crystal  symmetry  system  method  remark  result  measured
CaZn2P2  P-3m1, #164  -2% axial strain in the [0001] direction  GGA-PBEsol  doubtful  average high-frequency dielectric constant 11.46; static refractive index n(0) averaged over directions 3.386  -
ordered W0.5Mo0.5O2  P-6m2, #187  -  PBE+D3(BJ)  doubtful  average high-frequency dielectric constant 9.318; static refractive index n(0) averaged over directions 3.053  -
ordered AlP0.25As0.5Sb0.25  Pmm2, #25  +0.8% axial strain in the [100] direction  GGA-PBEsol  doubtful  average high-frequency dielectric constant 10.13  -
NaTlI2  P4/mmm, #123  -  GGA-PBE  -  average high-frequency dielectric constant 5.067; static refractive index n(0) averaged over directions 2.251  -
alpha-quartz silicon(IV) oxide  P3221, #154  +2.4% (0001) biaxial strain  GGA-PBE  -  average high-frequency dielectric constant 2.364  unstrained SiO2 (α-quartz, P3121): electronic permittivity 2.4
HfSiO4 (hafnium(IV) silicate)  F-43m, #216  -2.4% (001) biaxial strain  GGA-PBEsol  -  average high-frequency dielectric constant 2.238; static refractive index n(0) averaged over directions 1.496; double refraction (ne − no) 0.029  unstrained HfSiO4 (phase not stated): electronic permittivity 3.8
KBr (potassium bromide)  Fm-3m, #225  keeping the KCl lattice  GGA-PBE  -  average high-frequency dielectric constant 2.688; static refractive index n(0) averaged over directions 1.640; double refraction (ne − no) 0.000  unstrained KBr (Fm-3m): refractive index 1.5 (rounded value); unstrained KBr (NaCl type, Fm-3m): electronic permittivity 2.33
Ga3PAs2  I-4m2, #119  -  GGA-PBEsol  doubtful  average high-frequency dielectric constant 13.19; static refractive index n(0) averaged over directions 3.631  -
SiC (carborundum)  P3m1, #156  -  PBE+D3  -  average high-frequency dielectric constant 7.059; static refractive index n(0) averaged over directions 2.657; double refraction (ne − no) 0.039  SiC (3C, F-43m): electronic permittivity 6.52 (index squared extrapolated to zero photon energy, refractive index extrapolation); SiC (4H, P63mc): refractive index 2.712; SiC (moissanite, P63mc): size of the birefringence 0.043 (synthetic)
Ag2SO4 (disilver sulfate)  Fddd, #70  keeping the Na2SO4 lattice  GGA-PBE  -  average high-frequency dielectric constant 3.762; static refractive index n(0) averaged over directions 1.940  unstrained Ag2SO4 (Fddd): refractive index 1.758
GaAlAs2  Pmn21  -  GGA-PBE  doubtful  average high-frequency dielectric constant 11.62; static refractive index n(0) averaged over directions 3.409  -
ZrSiC2  P3m1, #156  +0.8% (0001) biaxial strain  r2SCAN+D3(BJ)-ATM  doubtful  average high-frequency dielectric constant 12.58; static refractive index n(0) averaged over directions 3.547  -
MgCdZnO3  Imm2, #44  -1.5% axial strain in the [100] direction  GGA-PBE  doubtful  average high-frequency dielectric constant 5.082; static refractive index n(0) averaged over directions 2.254  -
4H-stannic sulfide  -  +1.6% (0001) biaxial strain  LDA  doubtful  average high-frequency dielectric constant 8.552  unstrained SnS2 (P-3m1): electronic permittivity 5.7 (along c, infrared reflectivity)
C (carbon)  Fd-3m, #227  external pressure of 1.5 GPa  LDA  -  average high-frequency dielectric constant 5.753; static refractive index n(0) averaged over directions 2.399; double refraction (ne − no) 0.000  C (diamond, Fd-3m) at ambient pressure: electronic permittivity 5.76 (square of refractive index), refractive index 2.417 (white light); C (graphite, P63/mmc) at ambient pressure: size of the birefringence 0.5 (single crystal)
TiO2 (titanium(IV) oxide)  Pnma, #62  -4.5% (001) biaxial strain  GGA-PBEsol  -  average high-frequency dielectric constant 4.412; static refractive index n(0) averaged over directions 2.100  unstrained TiO2 (phase not stated): refractive index 2.586; unstrained TiO2 (rutile, P42/mnm): electronic permittivity 7 (single crystal, direction not clearly stated)
Ge3SiO8  R-3  +2.4% biaxial strain in the (0001) plane  GGA-PBEsol  doubtful  average high-frequency dielectric constant 5.540; static refractive index n(0) averaged over directions 2.354  -
rock-salt MgSe  Fm-3m  -1.2% biaxial strain in the (111) plane  GGA-PBEsol  -  average high-frequency dielectric constant 6.622; static refractive index n(0) averaged over directions 2.573; double refraction (ne − no) 0.005  unstrained MgSe (rock salt, Fm-3m): refractive index 2.44 (at 589 nm); unstrained MgSe (rock-salt, Fm-3m): electronic permittivity 5.95
HfSiC2  P63mc, #186  -  GGA-PBEsol  doubtful  average high-frequency dielectric constant 12.19; static refractive index n(0) averaged over directions 3.491  -
InAlPAs  P3m1  -1% biaxial strain in the (0001) plane  GGA-PBEsol  doubtful  average high-frequency dielectric constant 10.07  -
CaPdCl6  R-3, #148  -  GGA-PBE  doubtful  average high-frequency dielectric constant 5.020; static refractive index n(0) averaged over directions 2.240  -
α-PbO2-type tin(IV) oxide  Pbcn, #60  -  GGA-PBE  doubtful  average high-frequency dielectric constant 5.065; static refractive index n(0) averaged over directions 2.251  SnO2 (rutile, P42/mnm): electronic permittivity 3.9, refractive index 2.006
ordered MoSe1.5Te0.5  P3m1, #156  +1.6% equibiaxial strain in (0001), other strain components zero  PBE+D3(BJ)  doubtful  average high-frequency dielectric constant 15.55; static refractive index n(0) averaged over directions 3.943  -
KBeSb  P63mc, #186  -  GGA-PBEsol  doubtful  average high-frequency dielectric constant 7.817; static refractive index n(0) averaged over directions 2.796  -
ZnTiO3 (zinc metatitanate)  R-3, #148  keeping the CdTiO3 lattice  GGA-PBE  -  average high-frequency dielectric constant 5.523; static refractive index n(0) averaged over directions 2.350; double refraction (ne − no) -0.345  -
MgZnPI  P3m1, #156  external pressure of 4 GPa  GGA-PBEsol  doubtful  average high-frequency dielectric constant 6.866; static refractive index n(0) averaged over directions 2.620  -
wurtzite AlSb  P63mc  +1% biaxial strain in the (10-10) plane  GGA-PBE  doubtful  average high-frequency dielectric constant 11.94  unstrained AlSb (cubic, F-43m): electronic permittivity 10
CdS (cadmium monosulfide)  P63mc, #186  -  GGA-PBE  doubtful  average high-frequency dielectric constant 6.214; static refractive index n(0) averaged over directions 2.493  CdS (hexagonal, P63mc): electronic permittivity 5.3 (298 K); CdS (wurtzite, P63mc): refractive index 2.506 (at 589 nm, 293 K)
Ga2AlPAs2  P3m1, #156  -1% (0001) biaxial strain  GGA-PBE  doubtful  average high-frequency dielectric constant 11.29  -
KNbO3 (potassium metaniobate)  Amm2, #38  -  LDA  -  average high-frequency dielectric constant 5.574  electronic permittivity 4.69
rhombohedral cesium tribromogermanate  R3m, #160  +2% (0001) biaxial strain  GGA-PBE  doubtful  average high-frequency dielectric constant 3.959; static refractive index n(0) averaged over directions 1.990  -
BeF2 (beryllium difluoride)  Fm-3m, #225  -  GGA-PBEsol  -  average high-frequency dielectric constant 2.565; static refractive index n(0) averaged over directions 1.602; double refraction (ne − no) 0.000  BeF2 (amorphous): refractive index 1.275 (at 589 nm)